Computed values

1. NiAl (Pm-3m), Li migration by the vacancy mechanism, on Ni's site, paired with a vacancy of Ni: PBEsol on r²SCAN geometries (remark: the same calculation in r2SCAN missed its lab check; an upper bound) activation energy of diffusion at a fixed vacancy concentration 2.65 eV
2. neutral Se atom interacting with a neutral Pd atom in vacuum, energies in the center-of-mass system, collision at zero impact parameter, lowest state found: scalar-relativistic r²SCAN (remark: not checked against measurements) minimum approach distance at an energy of 1000 eV 0.640 Å, minimum approach distance at an energy of 3000 eV 0.4611 Å
3. single Bi atom on freestanding pristine monolayer 1T-ZrS2: rev-vdW-DF2 on r²SCAN+rVV10 geometries (remark: not checked against measurements; may not be converged) out-of-plane migration barrier through the layer from the landing site 3.27 eV
4. neutral Ba atom interacting with a neutral Re atom in vacuum, pair energy minus the sum of the isolated-atom energies, lowest state found: scalar-relativistic PBE0 (remark: not checked against measurements; lacks spin-orbit coupling, which matters here) interatomic potential energy U(r) at r = 1.2 Å 131.4 eV, interatomic potential energy U(r) at r = 1.3 Å 84.49 eV, interatomic potential energy U(r) at r = 1.4 Å 54.10 eV, interatomic potential energy U(r) at r = 1.5 Å 33.97 eV, interatomic potential energy U(r) at r = 1.6 Å 20.91 eV, interatomic potential energy U(r) at r = 1.8 Å 7.173 eV
5. LaRhSi (P213), r2SCAN structure: HSE06 + Boltzmann transport with a constant mean free path (remark: the same calculation in r2SCAN missed its lab check) ordinary low-field Hall coefficient R_H at 295 K (negative for electrons) 11.2 ×10⁻¹⁰ m³/C
6. a-InGaZnO4 model prepared by cooling at 270 K/ps, O atom (bonded to 1 In, 2 Ga and 1 Zn at 1.86 to 2.20 Å), pristine, quenched model 7: r²SCAN with semicore states (remark: such values missed their lab check; a learned potential made the glass; the sign means little, as η is near 1) ¹⁷O quadrupolar coupling constant C_Q 1.70 MHz
7. dual cation-doped m-HfO2 (P21/c) with Al on 6.25% and Sc on 6.25% of cation sites and charge-compensating vacancies on 3.12% of O sites, fully relaxed, single Hf28Al2Sc2O62 SQS: DFT-PBEsol (remark: not checked against measurements) direction-averaged optical permittivity 4.81
8. the gas-phase dissociative electron attachment e⁻ + GaCl2(dmp) → GaCl2⁻ + dmp, dmp: 3-dimethylaminopropyl: ωB97M-V//ωB97X-D3(BJ) (remark: not checked against measurements) E_th (thermochemical, 0 K) 1.07 eV
9. Al2O3 (amorphous, 7.2 surface OH per nm²), surface Al atom (bonded to 6 O; 2.8 Å below the surface's top heavy atom): r²SCAN+rVV10 (remark: one small patch, and a learned potential made the glass; the surface is metastable, as it has a lower form) shortest Al–O bond length 1.80 Å, maximum bond distance r_max(Al–O) 2.01 Å
10. Mo(NH3)Cl3* → Mo(NH3)Cl2* + Cl* on the Mo/N-terminated β-Mo2N(001) surface: optB88-vdW//rev-vdW-DF2 (remark: the same calculation in rev-vdW-DF2 missed its lab check) reaction barrier measured from the adsorbed reactant 0.02 eV
11. a-InGaZnO (In:Ga:Zn = 2:1:1), O atom (bonded to 1 Ga and 2 Zn; to 2 Ga and 2 Zn without the defect; 3.05 Å from the defect) at an O vacancy holding one H (charge -1; as H on metal; the missing O was bonded to 2 In and 2 Zn; nearest metals Zn at 1.5 Å, Zn at 2.1 Å, In at 2.5 Å, In at 2.5 Å and In at 2.9 Å): LAK on r²SCAN geometries (remark: such values missed their lab check; a learned potential made the glass; it may ionize in a larger cell; metals trap two of the electrons, and in HSE06 such forms are almost never as stable as charge +1; includes a lasting rearrangement of the glass) ¹⁷O quadrupolar coupling constant C_Q 2.54 MHz
12. Al3Sc (Pm-3m), Ta_Al at the (111) APB, displacement vector 1/2[1-10], relative to its bulk site: r²SCAN (VASP) (remark: not checked against measurements) E_seg (1.1 Å from the fault midplane, coordinated by 8 Al + 4 Sc) -0.196 eV, E_seg (1.1 Å from the fault midplane, coordinated by 9 Al + 3 Sc) -1.440 eV, E_seg (3.5 Å from the fault midplane, coordinated by 4 Sc + 8 Al) 0.110 eV, E_seg (10.6 Å from the fault midplane, coordinated by 4 Sc + 8 Al) 0.013 eV
13. reaction SiF* + H* → HF* + Si* on Si-terminated hexagonal MoSi2(10-11): harmonic transition-state theory on r²SCAN+rVV10//rev-vdW-DF2 (remark: the same calculation in rev-vdW-DF2 missed its lab check on barriers) 200 °C forward rate constant per site at unit coverages, log10(k/s⁻¹) -9.9, 300 °C forward rate constant per site at unit coverages, log10(k/s⁻¹) -5.8, 400 °C forward rate constant per site at unit coverages, log10(k/s⁻¹) -3.0, 300 °C reverse rate constant per site at unit coverages, log10(k/s⁻¹) 7.9
14. CH3OH* ⟶ CH3O* + H* dissociation on the mixed Ru/Si-terminated (110) facet of RuSi (CsCl type): harmonic transition-state theory on optB88-vdW//rev-vdW-DF2 (remark: the same calculation in rev-vdW-DF2 missed its lab check on barriers) 200 °C forward rate constant, log10(k/s⁻¹) 7.6, 300 °C forward rate constant, log10(k/s⁻¹) 8.5, 400 °C forward rate constant, log10(k/s⁻¹) 9.1, 300 °C reverse rate constant per site at unit coverages, log10(k/s⁻¹) 4.1, log10 of the reactive sticking probability at 300 °C -2.8
15. the aqueous cleavage of the Si-O bond of Si(OSiH3)F2-OSiH3 (a cluster model of SiO2) by H3PO4, 3 further explicit waters, etchant at 1 mol/L, associative path: r²SCAN-D4/SMD//B3LYP-D4 (remark: this method missed its lab check) Gibbs free energy of association of the separated reactants into the reactant complex at 25 °C 21.6 kJ/mol, free-energy difference at 25 °C (first intermediate, an adduct, minus separated reactants) 33.8 kJ/mol, ΔG(separated reactants → adduct Int2) at 25 °C 49.6 kJ/mol, TS3 free energy vs. free reactants (Si-O bond rupture, 25 °C) 54.8 kJ/mol, relative free energy of the product complex (PC) at 25 °C, with the sum of the isolated reactants set to zero 33.3 kJ/mol
16. Pca2_1 HfO2 (101) slab in vacuum (8 cation layers), polar axis: c, adsorbate: O as peroxide, atoms added per face per cell: 1, cell area: 36 Å²: r²SCAN+rVV10 (remark: not checked against measurements; it may have no barrier to the lower form; only metastable) percentage change from bulk in the separation of cation layers 1 and 2 (labelled from the positively polarised face) -18.5 %, percentage change from bulk in the separation of cation layers 2 and 3 (labelled from the positively polarised face) 8.4 %, percentage change from bulk in the separation of cation layers 3 and 4 (labelled from the positively polarised face) -4.4 %, percentage change from bulk in the separation of cation layers 4 and 5 (labelled from the positively polarised face) 0.9 %, percentage change from bulk in the separation of cation layers 5 and 6 (labelled from the positively polarised face) 2.4 %, percentage change from bulk in the separation of cation layers 6 and 7 (labelled from the positively polarised face) 5.3 %
17. Si dangling bond back-bonded to two Si and one O near the interface of the Al2O3/SiO2/Si(001) stack, depth 0.5 Å in the Si, lower (001) face against SiO2, interface 4: TASK (remark: one site in one model; shallow levels aren't counted) stable charge state at the Si VBM 1 e, equilibrium charge state at E_F = E_C in Si 0.00 e
18. AlH2(hfac)* dissociation to AlH2* + hfac* on the (0001) face of ruthenium, hfac: hexafluoroacetylacetonate: r²SCAN+rVV10//rev-vdW-DF2 (remark: this method puts whole depositions too far uphill) energy of reaction with all species adsorbed separately 0.95 eV
19. MoO2Cl2 adsorbed on hydroxylated anatase TiO2(001) with 4.7 × 10¹⁴ terminal OH per cm², adsorbed as the whole molecule, 0.78 per square nanometre: rev-vdW-DF2//r²SCAN+rVV10 (remark: not checked against measurements; distant slab atoms move, so it may depend on the cell's size; the real surface's reconstruction is left out) adsorption energy, negative when adsorption is favourable -0.88 eV
20. a-SiO2 with an OH site density of 4.1 sites/nm², reaction OH* + benzotriazole → C6H4N3* + H2O, 1.45 nm² of surface per supercell: optB88-vdW//r²SCAN+rVV10 (remark: not checked against measurements; one patch of a glass that a learned potential made; the slab has a lower form) reaction energy with the products still adsorbed, referenced to the separated reactants -0.62 eV, reaction energy including product desorption, relative to the separated reactants -0.02 eV, desorption energy of the gaseous by-product 0.60 eV
21. splitting of the silicon model compound Si(OH)3-SiH3 at the Si-Si bond by HF in water, with 2 extra explicit water molecules and 1 M etchant, via an associative route: r²SCAN-D4/SMD//B3LYP-D4 (remark: this method missed its lab check) Gibbs free energy of activation ΔG‡ at 25 °C for the greatest climb from the reactants or any previously reached minimum 77.2 kJ/mol, base-10 logarithm of the per-bond Eyring rate in s⁻¹ at 25 °C and an etchant concentration of 1 mol L⁻¹ -0.7
22. MoP (P-6m2), 1/3[11-20](0001) slip: PBEsol on r²SCAN geometries (remark: not checked against measurements) γ_us (normal and lateral relaxation) 2241 mJ/m²
23. Rh (Fm-3m), Co migration by the vacancy mechanism, on Rh's site, paired with a vacancy of Rh: optB86b-vdW on r²SCAN geometries (remark: the same calculation in r2SCAN missed its lab check on differences between solutes) activation energy of diffusion with equilibrium vacancies 3.63 eV, activation energy of diffusion at a fixed vacancy concentration 1.59 eV
24. bare CaO(100), reaction Ca* + WF6(g) → [1 W in Ca's place, with 4 F adsorbed]* + CaF2(g) at a top Ca atom (originally bonded to 5 O), 1.37 nm² cell: HSE06-D3(BJ)//r²SCAN+rVV10 (remark: not checked against measurements) ΔE of the conversion reaction -3.84 eV